Simulation summary

In$_{2}$BaSb$_{2}$ (space group #194) by r2SCAN+rVV10 -> colour CIELAB (L*) 74, colour CIELAB (a*) 0.00, colour CIELAB (b*) -6, colour CIELAB (C*) 6
Ga$_{4}$Pd$_{4}$Sr$_{3}$ (space group #217) by DFT (r2SCAN) -> colour CIELAB (L*) 74, colour CIELAB (a*) 18, colour CIELAB (b*) -1, colour CIELAB (C*) 18